Computed values

At the GGA-PBEsol level, a boron substitutional (BC) in cubic carbon [No. 227] (zero net charge, N↑ − N↓ = 1) (remark: its small supercell probably lowers the symmetry; rough, as its electronic state depends on the k-points; the force constants are rough; sensitive to a small gap between the defect's levels) shows a harmonic boron–carbon stretch constant for the 2 closest carbon atoms of 8.1 eV/Å², a k_stretch(B–C) for the 3rd nearest C of 9.9 eV/Å² and a B–C stretching force constant for the 4th nearest C atom of 13.3 eV/Å².